SiO2(101) (α-cristobalite, 4.9 single silanols/nm²), band of the Si-O stretch of OH bonded to Hf and Si (one mode per cell) at the reacting site before the step O-HfCl3* + MeNH2 → O-HfCl2(NHMe)* + HCl (earlier: HfCl4 binds at O-H and loses Cl as HCl), cell covering 1.6 square nanometres
functional: PBEsol
remark: such values missed their lab check in r2SCAN+rVV10; less sure, as it couples to atoms that were held
harmonic frequency ω: 807 cm-1